First-principles data

formula	space group	system	method	remark	formation energy [eV]
Pb<sub>3</sub>CdSn<sub>2</sub>Se<sub>6</sub>	P1	neutral vacancy on the Se sublattice (V<sub>Se</sub>) (next to 2 Cd, 2 Pb and 2 Sn), 24-site supercell, all Δμ = 0 relative to the elemental phases	HSE06	-	2.07
HfPdNiAl	P-6m2	neutral Ni on the Pd site (Ni<sub>Pd</sub>), 32-site supercell, all Δμ = 0 relative to the elemental phases	PET-OMat-S (machine-learned potential)	-	0.37
Rb2NaLiTe2	P-4m2	neutral Li vacancy, 24-atom cell, from the pure elements	LDA	doubtful: it includes the strain energy of another functional's geometry	2.62
Mg<sub>2</sub>ScPd<sub>3</sub>	P4/mmm	neutral vacancy on the Pd sublattice (V<sub>Pd</sub>) (next to 4 Mg, 6 Pd and 4 Sc), 24-site supercell, all Δμ = 0 relative to the elemental phases	PBEsol	-	2.04
Sr<sub>3</sub>Pt<sub>7</sub>Zn<sub>2</sub>	C2/m	neutral interstitial Zn (Zn<sub>i</sub>), 48-site supercell, all Δμ = 0 relative to the elemental phases	r²SCAN+SOC	doubtful: it includes the strain energy of another functional's geometry	2.68
ScInAl2N4	P3m1	neutral In vacancy, 32-atom cell, from the pure elements	LDA	doubtful: it includes the strain energy of another functional's geometry	6.51
InGa<sub>3</sub>P<sub>3</sub>Sb	Pm	neutral In on the P site (In<sub>P</sub>) (next to 4 Ga), 32-site supercell, all Δμ = 0 relative to the elemental phases	LDA	doubtful: it includes the strain energy of another functional's geometry	1.54
In<sub>4</sub>GaAlN<sub>6</sub>	R3	neutral vacancy on the N sublattice (V<sub>N</sub>) (next to 1 Ga and 3 In), 24-site supercell, all Δμ = 0 relative to the elemental phases	HSE06	doubtful: it includes the strain energy of another functional's geometry	2.05
ordered GaAs<sub>0.6</sub>Sb<sub>0.4</sub>	Cm	neutral vacancy on the Ga sublattice (V<sub>Ga</sub>) (next to 4 As), 30-site supercell, all Δμ = 0 relative to the elemental phases	LDA	doubtful: it includes the strain energy of another functional's geometry	3.08
Mn<sub>2</sub>Cr<sub>3</sub>AlS<sub>8</sub>	R-3m	neutral Al on the Mn site (Al<sub>Mn</sub>), 28-site supercell, all Δμ = 0 relative to the elemental phases	MS-B86bl	doubtful: it includes the strain energy of another functional's geometry	0.10
ordered Sn<sub>0.1</sub>Ge<sub>0.1</sub>Si<sub>0.8</sub>	P1	neutral Ge on the Si site (Ge<sub>Si</sub>) (site 6 of 8), 30-site supercell, all Δμ = 0 relative to the elemental phases	HSE06	doubtful: it includes the strain energy of another functional's geometry	0.00
InAl<sub>2</sub>As<sub>3</sub>	Cmc2<sub>1</sub>	neutral vacancy on the As sublattice (V<sub>As</sub>) (next to 3 Al and 1 In), 36-site supercell, all Δμ = 0 relative to the elemental phases	MS0	doubtful: it includes the strain energy of another functional's geometry	4.14
CaSb3	C2/m	neutral Ca vacancy, 32-atom cell, Sb-rich	HSE06	doubtful: it includes the strain energy of another functional's geometry	1.21
Ge<sub>2</sub>TeS<sub>2</sub>	Cc	neutral S on the Te site (S<sub>Te</sub>), 30-site supercell, all Δμ = 0 relative to the elemental phases	r²SCAN-L	doubtful: it includes the strain energy of another functional's geometry	-0.49
Ru<sub>2</sub>Pt<sub>5</sub>AgAl<sub>7</sub>	Cm	neutral vacancy on the Ru sublattice (V<sub>Ru</sub>) (site 1 of 2), 45-site supercell, all Δμ = 0 relative to the elemental phases	r2SCAN	-	1.19
PdO<sub>2</sub>F<sub>2</sub>	P-1	neutral vacancy on the F sublattice (V<sub>F</sub>) (site 2 of 2), 30-site supercell, all Δμ = 0 relative to the elemental phases	HSE06	doubtful: it includes the strain energy of another functional's geometry	2.32
Zr<sub>2</sub>NiSi<sub>3</sub>	Fmmm	neutral Ni on the Si site (Ni<sub>Si</sub>) (site 2 of 2), 24-site supercell, all Δμ = 0 relative to the elemental phases	r²SCAN+rVV10	-	0.35
Hf<sub>4</sub>CN<sub>3</sub>	C2/m	neutral vacancy on the Hf sublattice (V<sub>Hf</sub>) (site 4 of 4), 48-site supercell, all Δμ = 0 relative to the elemental phases	HSE06	doubtful: it includes the strain energy of another functional's geometry	5.35
Ta<sub>5</sub>Mo<sub>3</sub>	Pmm2	neutral Ta on the Mo site (Ta<sub>Mo</sub>) (next to 4 Mo and 4 Ta), Mo-rich limit, 32-atom supercell	PBEsol	-	0.37
Ba<sub>3</sub>SnS<sub>4</sub>	Pmm2	neutral vacancy on the S sublattice (V<sub>S</sub>) (next to 6 Ba), 32-site supercell, all Δμ = 0 relative to the elemental phases	PET-OMat-S (machine-learned potential)	-	4.08
La<sub>2</sub>Ni<sub>4</sub>InGa<sub>3</sub>	P-4m2	neutral La on the Ga site (La<sub>Ga</sub>) (4-fold site), 30-site supercell, all Δμ = 0 relative to the elemental phases	PET-OMat-S (machine-learned potential)	-	0.83
Y3TaPd12	P4/mmm	neutral Pd vacancy (site 2 of 5), 32-atom cell, from the pure elements	PBEsol	-	2.30
SrLa<sub>3</sub>Rh<sub>8</sub>	R3m	neutral Sr on the La site (Sr<sub>La</sub>) (next to 1 La, 12 Rh and 3 Sr), 36-site supercell, all Δμ = 0 relative to the elemental phases	GAM	doubtful: it includes the strain energy of another functional's geometry	1.66
ZrTiSe3Te	Pm	neutral Te-on-Ti antisite (next to 6 Se), 24-atom cell, from the pure elements	HSE06+D3(BJ)	doubtful: it includes the strain energy of another functional's geometry	3.75